First-principles data

Q: What does r²SCAN give for a pair made of vanadium at the silicon position and magnesium at the silicon position in 4H-SiC (minimum-energy configuration at every charge state) (remark: not checked against measurements)?
A: The lowest of the three principal elastic dipole components, charge -1, Fermi level pinned to the VBM (positive = lattice dilation) is 12.7 eV, the middle principal elastic dipole moment at charge -1, Fermi level at VBM (sign convention: positive expands the crystal) is 13.9 eV and the highest elastic dipole principal value for the defect with charge -1, Fermi level at the top of the valence band (expansion positive) is 14.6 eV.

Q: What does r²SCAN give for Mg on Hf's site next to Mg on Hf's site in monoclinic HfO2 (P21/c) (in its lowest form at each charge) (remark: not checked against measurements)?
A: The lowest of the three principal elastic dipole components, charge -2, Fermi level pinned to the VBM (positive = lattice dilation) is -7.7 eV, the middle principal elastic dipole moment at charge -2, Fermi level at VBM (sign convention: positive expands the crystal) is -1.3 eV and the highest elastic dipole principal value for the defect with charge -2, Fermi level at the top of the valence band (expansion positive) is 9.2 eV.

Task: estimate the HSE06 result for a pair made of an aluminum monovacancy and sulfur at the nitrogen position in AlN (minimum-energy configuration at every charge state) (remark: not checked against measurements).
Answer: lowest eigenvalue of the elastic dipole tensor in charge state 0 (positive for lattice expansion) 10.4 eV, middle principal value of the elastic dipole tensor P_ij at q = 0 (positive = expands the crystal) 14.5 eV and P_1 in the 0 charge state (elastic dipole principal values ordered P_1 ≥ P_2 ≥ P_3, positive for dilatation of the crystal) 17.2 eV

Q: What does HSE06 give for Pt on Si's site next to Zn on Si's site in diamond cubic Si (Fd-3m) (in its lowest form at each charge)?
A: The lowest eigenvalue of the elastic dipole tensor in charge state 0 (positive for lattice expansion) is -4.8 eV, the middle principal value of the elastic dipole tensor P_ij at q = 0 (positive = expands the crystal) is 0.6 eV and the P_1 in the 0 charge state (elastic dipole principal values ordered P_1 ≥ P_2 ≥ P_3, positive for dilatation of the crystal) is 0.6 eV.

Task: estimate the DD-r²SCAN result for interstitial C in zinc-blende GaAs (F-43m) (in its lowest form at each charge).
Answer: lowest of the three principal elastic dipole components, charge +1, Fermi level pinned to the VBM (positive = lattice dilation) -2.3 eV, middle principal elastic dipole moment at charge +1, Fermi level at VBM (sign convention: positive expands the crystal) 7.7 eV and highest elastic dipole principal value for the defect with charge +1, Fermi level at the top of the valence band (expansion positive) 15.7 eV

Q: What does HSEsol give for a pair made of cadmium at the gallium position and boron at the gallium position in GaN (minimum-energy configuration at every charge state) (remark: not checked against measurements)?
A: The lowest of the three principal elastic dipole components, charge -1, Fermi level pinned to the VBM (positive = lattice dilation) is -8.9 eV, the middle principal elastic dipole moment at charge -1, Fermi level at VBM (sign convention: positive expands the crystal) is -5.4 eV and the highest elastic dipole principal value for the defect with charge -1, Fermi level at the top of the valence band (expansion positive) is -5.2 eV.

Task: estimate the DD-r²SCAN result for Cl on O's site next to Y on Al's site in alpha-Al2O3 (R-3c) (in its lowest form at each charge) (remark: the supercell may bias an open shell's anisotropy; not checked against measurements).
Answer: lowest of the three principal elastic dipole components, charge +2, Fermi level pinned to the VBM (positive = lattice dilation) 32.8 eV, middle principal elastic dipole moment at charge +2, Fermi level at VBM (sign convention: positive expands the crystal) 40.3 eV and highest elastic dipole principal value for the defect with charge +2, Fermi level at the top of the valence band (expansion positive) 54.4 eV